Computed values

[rev-vdW-DF2] β-Si3N4(0001) with 6.0 NH2/nm² and 6.0 NH/nm², band of the umbrella of CH3 bonded to C (6 modes per cell) at the reacting site after the step N-H* + Mo(NtBu)2(NMe2)2 → N-Mo(NtBu)2(NMe2)* + HNMe2, 1.5 nm² supercell (remark: not checked against measurements; the product may have lower forms): infrared intensity per cell for polarization perpendicular to the surface = 12 km/mol
[GGA-PBEsol] (101)-oriented alpha-cristobalite SiO2 with 4.9 Q3 Si-OH surface sites per nm², band of the symmetric N-C stretch of CH3 bonded to N (mixed with the rock of CH3 bonded to N; Si-N stretch of N bonded to two C and Si; the higher in wavenumber of 2 such; one mode per cell) at the reacting site after the step O-SiMe3* + SiH(NMe2)3 → O-SiH(NMe2)2* + SiMe3(NMe2) (earlier: SiMe3(NMe2) binds at O-H and loses NMe2 as HNMe2), 1.6 nm² supercell (remark: not checked against measurements; the product may have lower forms): infrared intensity per cell for polarization perpendicular to the surface = 33 km/mol
[GGA-PBEsol] a-InGaZnO4 (6.9 OH/nm²), band of the antisymmetric deformation of CH3 bonded to Al (4 modes per cell) at the reacting site after the step O-H* + AlMe3 → O-AlMe2* + CH4, 1.2 nm² supercell (remark: not checked against measurements; one small patch, and a learned potential made the glass; the product may have lower forms): infrared intensity per cell for polarization perpendicular to the surface = 3.4 km/mol
[r²SCAN+rVV10] clean α-Al2O3(0001) surface, band of the Al-N stretch of N bonded to Al and two C (mixed with the motion of the slab's own bonds; symmetric N-C stretch of CH3 bonded to N; one mode per cell) at the reacting site after the step SiMe2(NMe2)2 → SiMe2(NMe2)* + NMe2*, 1.4 nm² supercell (remark: not checked against measurements; other bonds also changed, which the equation doesn't show; the product may have lower forms; less sure, as it couples to atoms that were held): infrared intensity per cell for polarization perpendicular to the surface = 39 km/mol
[GGA-PBEsol] (-111)-oriented monoclinic HfO2 with a bare surface, band of the torsion of CH3 bonded to N (mixed with the skeletal bend at N bonded to two C and Hf; the 2nd highest in wavenumber of 3 such; one mode per cell) at the reacting site after the step SiMe2(NMe2)2 → SiMe2(NMe2)* + NMe2*, 1.3 nm² supercell (remark: not checked against measurements; the product may have lower forms): infrared intensity per cell for polarization perpendicular to the surface = 0.6 km/mol
[rev-vdW-DF2] otherwise H-covered Si(111), band of the Si-Cl stretch of Cl bonded to Si (2 modes per cell) at the reacting site after the step SiH2Cl2(g) → SiH2Cl* + Cl* (at two neighbouring top atoms (bare Si and bare Si)), 1.2 nm² cell (remark: not checked against measurements; the product may have lower forms): infrared intensity per cell for polarization perpendicular to the surface = 26 km/mol
[GGA-PBEsol] Ge(100)-(2×1), with one OH and one H on each dimer, and every OH on the same side of the row, band of the Ge-O stretch of OH bonded to Ge (3 modes per cell) at the reacting site before the step O-H* + MoO2Cl2 → O-MoO2Cl* + HCl, 1.3 nm² cell (remark: not checked against measurements): infrared intensity per cell for polarization perpendicular to the surface = 71 km/mol
[r²SCAN+rVV10] bare (111)-oriented Rh, band of the C-O stretch of CO bonded to Ni and Rh (2 modes per cell) at the reacting site after the step Ni(CO)4 → Ni(CO)3* + CO*, 1.0 nm² supercell (remark: not checked against measurements; the product may have lower forms): infrared intensity per cell for polarization perpendicular to the surface = 92 km/mol
[rev-vdW-DF2] bare (0001)-oriented Ru, band of the rock of CH3 bonded to C (mixed with the twist of CH2 bonded to C and Zn; wag of CH2 bonded to C and Zn; the 4th highest in wavenumber of 4 such; 2 modes per cell) at the reacting site after the step ZnEt2 → ZnEt* + Et*, 1.0 nm² supercell (remark: not checked against measurements; the product may have lower forms): infrared intensity per cell for polarization perpendicular to the surface = 0.6 km/mol
[r²SCAN+rVV10] bare Mo(110), band of the rock of CH3 bonded to C (mixed with the twist of CH2 bonded to C and three Mo; the lower in wavenumber of 2 such; one mode per cell) at the reacting site before the step Et* → CH2=CH2* + H* (earlier: Et is adsorbed alone), 1.1 nm² cell (remark: not checked against measurements): infrared intensity per cell for polarization perpendicular to the surface = 0.0 km/mol
[r²SCAN+rVV10] clean Si0.75Ge0.25(001) with the 2×1 reconstruction, band of the bend of SiH bonded to Ge and two Si (2 modes per cell) at the reacting site after the step Si2H6(g) → Si2H5* + H* (at the two atoms of one dimer (bare Si and bare Si)), 2.4 nm² supercell (remark: not checked against measurements; the product may have lower forms): infrared intensity per cell for polarization perpendicular to the surface = 0.2 km/mol
[GGA-PBEsol] bare Ir(111), band of the C-C stretch of CH bonded to two C and Ru (mixed with the C-C stretch of CH2 bonded to two C; bend of CH bonded to two C and Ru; the higher in wavenumber of 2 such; 2 modes per cell) at the reacting site after the step Ru(EtCp)2 → C14H17Ru* + H* (Ru(EtCp)2 dissociates at a C-H bond of an ethyl's CH3), 1.0 nm² cell (remark: not checked against measurements; the product may have lower forms): infrared intensity per cell for polarization perpendicular to the surface = 2.7 km/mol